| Crystal | Case | Theory | Remark | E(TS) − E(free molecule) − E(empty glass) [eV] | Barrier height from the molecule's lowest-energy configuration adjacent to the bond [eV] |
|---|---|---|---|---|---|
| hydrogenated amorphous silicon carbide (a-SiC:H, 42 at.% H, Si₄₀C₄₄H₆₀ cell) | reaction Si-CH3 + HBr → Si-Br + CH4 of one molecule with one Si-CH3 bond, mean from a sample of 3 typical bonds | r2SCAN+rVV10 | barely checked against measurements; the glass is a bond-switching model; probably about 0.2 eV too low, to judge by coupled cluster on molecules | 1.53 | 1.42 |